A neutral H interstitial in Ni5InTe (P4/mmm) (28-atom cell) was studied in HSE12s, where its DOS within ~0.4 eV of EF equals 0.394 states/eV per atom.
TeTi2 (I4/mmm) was studied in HSE06, where its DOS within ~0.4 eV of EF equals 0.537 states/eV per atom.
Within BEEF-vdW, a neutral As interstitial in La8AsTe4S3 (R-3m) (32-atom cell) is found to have a DOS within ~0.4 eV of EF of 0.537 states/eV per atom.
Within HSE12s, substitutional As on the Si site in Cr3Si-type Nb3Si (site fraction 1/8) is found to have a DOS within ~0.4 eV of EF of 0.863 states/eV per atom.
Within r2SCAN+rVV10, neutral Y on the Mn site in Co4MnY (F-43m) (24-atom simulation cell) is found to have a DOS within ~0.4 eV of EF of 0.748 states/eV per atom, a spin polarization P close to the Fermi level of -57.70 %, a net spin magnetisation per cell of 34.35 μB and a largest single-site spin moment (m_max) of 3.931 μB.
Within r2SCAN+SOC, Mo3Nb3PbSi (R3) is found to have a DOS within ~0.4 eV of EF of 0.440 states/eV per atom.
Cu4LaPd8 (C2/m) was studied in OFR2, where its DOS within ~0.4 eV of EF equals 0.797 states/eV per atom.
GaMn4Ti (F-43m) was studied in r2SCAN, where its DOS within ~0.4 eV of EF equals 1.175 states/eV per atom.